single H atom interacting with a perfect free-standing monolayer of 1H-WS2 by RPBE-D3(0) on r²SCAN+rVV10 geometries (remark: r2SCAN+rVV10 missed the one such barrier measured; bonds of the sheet break open; partly strain, at r2SCAN+rVV10's lattice constant) → energy at the translocation transition state referenced to the gas-phase atom 0.47 eV, energy at the penetration saddle point, ½ H2 reference 2.75 eV
one S atom on free-standing graphene with a six-carbon vacancy (one hexagon) functionalized with 6 H atoms, one per rim carbon by HSE06-D3(BJ) on r²SCAN+rVV10 geometries (remark: r2SCAN+rVV10 missed the one such barrier measured; partly strain, at r2SCAN+rVV10's lattice constant) → energy at the translocation transition state referenced to the gas-phase atom -0.07 eV, energy relative to an adatom on the pristine sheet, at the transition state for passing through 0.46 eV
Mn adatom on a free-standing 1T-SnS2 monolayer containing a single top-layer S vacancy by rev-vdW-DF2 on r²SCAN+rVV10 geometries (remark: the same calculation in r2SCAN+rVV10 missed its lab check; may not be converged) → energy of the transition state for crossing the sheet, with the free atom as zero -2.90 eV, transition-state energy for passing through the sheet, relative to an adatom on the pristine sheet 0.52 eV
one Ca atom on free-standing monolayer 1T-HfSe2 with one Se vacancy in the upper face by RPBE on r²SCAN+rVV10 geometries (remark: the same calculation in r2SCAN+rVV10 missed its lab check; may not be converged) → energy of the transition state for crossing the sheet, with the free atom as zero 0.51 eV, transition-state energy for passing through the sheet, relative to an adatom on the pristine sheet 3.27 eV
lone S atom on free-standing monolayer h-BN with a four-atom defect hole consisting of one N site and its three neighbouring sites by rev-vdW-DF2 on r²SCAN+rVV10 geometries (remark: r2SCAN+rVV10 missed the one such barrier measured; bonds of the sheet break open; the top is no saddle, but the path's highest minimum; partly strain, at r2SCAN+rVV10's lattice constant) → energy at the translocation transition state referenced to the gas-phase atom -5.76 eV, energy relative to an adatom on the pristine sheet, at the transition state for passing through -4.79 eV
lone Cl atom on unsupported graphene having a 21.8° tilt boundary of pentagon-heptagon defects by rev-vdW-DF2 on r²SCAN+rVV10 geometries (remark: r2SCAN+rVV10 missed the one such barrier measured; bonds of the sheet break open; partly strain, at r2SCAN+rVV10's lattice constant) → energy at the translocation transition state referenced to the gas-phase atom 7.07 eV, energy at the penetration saddle point, ½ Cl2 reference 8.49 eV, energy relative to an adatom on the pristine sheet, at the transition state for passing through 8.14 eV
one O atom on free-standing graphene with a divacancy whose 4 rim atoms each carry one H by HSE06-D3(BJ) on r²SCAN+rVV10 geometries (remark: r2SCAN+rVV10 missed the one such barrier measured; partly strain, at r2SCAN+rVV10's lattice constant) → energy at the translocation transition state referenced to the gas-phase atom -1.09 eV, energy at the penetration saddle point, ½ O2 reference 1.59 eV, energy relative to an adatom on the pristine sheet, at the transition state for passing through 0.51 eV
Re adatom on a free-standing 1T-SnS2 monolayer containing a single top-layer S vacancy by rev-vdW-DF2 on r²SCAN+rVV10 geometries (remark: the same calculation in r2SCAN+rVV10 missed its lab check) → energy of the transition state for crossing the sheet, with the free atom as zero -4.11 eV, transition-state energy for passing through the sheet, relative to an adatom on the pristine sheet 1.41 eV
Zr/h-BN free-standing monolayer with a pentagon-heptagon grain boundary, tilt angle 21.8°, homoelemental N-N bonds (one Zr atom) by HSE06+rVV10 on r²SCAN+rVV10 geometries (remark: the same calculation in r2SCAN+rVV10 missed its lab check; the highest hop lies on one face, not in the crossing) → energy of the transition state for crossing the sheet, with the free atom as zero -0.45 eV, transition-state energy for passing through the sheet, relative to an adatom on the pristine sheet 0.66 eV
one Se atom on free-standing graphene with a trivacancy by HSE06-D3(BJ) on r²SCAN+rVV10 geometries (remark: r2SCAN+rVV10 missed the one such barrier measured; bonds of the sheet break open; partly strain, at r2SCAN+rVV10's lattice constant) → energy at the translocation transition state referenced to the gas-phase atom -4.40 eV
Sr adatom on a free-standing 1H-MoS2 monolayer with two neighbouring V_S2 column vacancies, top and bottom S missing in each by RPBE on r²SCAN+rVV10 geometries (remark: the same calculation in r2SCAN+rVV10 missed its lab check) → energy of the transition state for crossing the sheet, with the free atom as zero 1.72 eV, transition-state energy for passing through the sheet, relative to an adatom on the pristine sheet 2.42 eV
In adatom on free-standing single-layer 1H-MoS2 under 4% biaxial tensile strain, with one S vacancy in the top face and one in the bottom face as close as possible by HSE06+rVV10 on r²SCAN+rVV10 geometries (remark: the same calculation in r2SCAN+rVV10 missed its lab check; the saddle is unconfirmed) → energy of the transition state for crossing the sheet, with the free atom as zero -2.20 eV, transition-state energy for passing through the sheet, relative to an adatom on the pristine sheet -0.01 eV
one C atom on free-standing monolayer 1H-WS2 lacking two S atoms, one from each face and as near each other as possible by rev-vdW-DF2 on r²SCAN+rVV10 geometries (remark: r2SCAN+rVV10 missed the one such barrier measured; bonds of the sheet break open; partly strain, at r2SCAN+rVV10's lattice constant) → energy at the translocation transition state referenced to the gas-phase atom -7.41 eV, energy relative to an adatom on the pristine sheet, at the transition state for passing through -5.57 eV
one Br atom on free-standing graphene with a six-atom hole (one ring) whose 6 rim atoms each carry one H by RPBE-D3(0) on r²SCAN+rVV10 geometries (remark: r2SCAN+rVV10 missed the one such barrier measured; partly strain, at r2SCAN+rVV10's lattice constant) → energy at the translocation transition state referenced to the gas-phase atom 0.88 eV, energy at the penetration saddle point, ½ Br2 reference 2.00 eV, energy relative to an adatom on the pristine sheet, at the transition state for passing through 1.68 eV
isolated C atom on unsupported monolayer WSe2 (1H phase) with one upper-surface Se vacancy by rev-vdW-DF2 on r²SCAN+rVV10 geometries (remark: r2SCAN+rVV10 missed the one such barrier measured; bonds of the sheet break open; partly strain, at r2SCAN+rVV10's lattice constant) → energy at the translocation transition state referenced to the gas-phase atom -2.70 eV
one Si atom on free-standing pristine monolayer 1H-WS2 by RPBE-D3(0) on r²SCAN+rVV10 geometries (remark: r2SCAN+rVV10 missed the one such barrier measured; bonds of the sheet break open; partly strain, at r2SCAN+rVV10's lattice constant) → energy at the translocation transition state referenced to the gas-phase atom 2.11 eV
single S atom interacting with a perfect free-standing monolayer of 1H-MoS2 by RPBE-D3(0) on r²SCAN+rVV10 geometries (remark: r2SCAN+rVV10 missed the one such barrier measured; bonds of the sheet break open; the guest pulls one of the sheet's atoms from its place; changing places with one of the sheet's atoms may be far easier; partly strain, at r2SCAN+rVV10's lattice constant) → energy at the translocation transition state referenced to the gas-phase atom 3.31 eV
one Y atom on substrate-free monolayer 1H-MoTe2 with an isolated O_Te point defect in the top Te sublayer by r²SCAN+rVV10 (remark: this method missed its lab check) → energy of the transition state for crossing the sheet, with the free atom as zero -1.73 eV, E_TS for penetration vs. bulk Y 2.60 eV, transition-state energy for passing through the sheet, relative to an adatom on the pristine sheet 0.29 eV
single Zr atom on a pristine 2D InSe sheet, one monolayer thick and freestanding by RPBE on r²SCAN+rVV10 geometries (remark: the same calculation in r2SCAN+rVV10 missed its lab check; may not be converged; the highest hop lies on one face, not in the crossing) → energy of the transition state for crossing the sheet, with the free atom as zero -1.84 eV